Calculated properties

DFT-LDA gives Ga₂O₅Zn₂ (P6₃/mmc, No. 194) a me* of 0.20 m_e.

MS2 gives ordered Sc₀.₂₅In₀.₅Al₀.₂₅N (P4mm, No. 99) a me* of 0.14 m_e.